- trigonal SrHfNb$_{2}$O$_{8}$ (P$\bar{3}$m1, No. 164): TM calculated electronic band gap 4.37 eV
- cubic YLaPdCu (F$\bar{4}$3m, No. 216): GGA-PBEsol atomic volume 22.1 Å³ per atom